compound; symmetry; functional; formation enthalpy [eV/atom]
cubic Y12Co6Pt; Im-3; r2SCAN; -0.15
C17H11AuClN5Pt; Cmc21; r2SCAN+rVV10; 0.07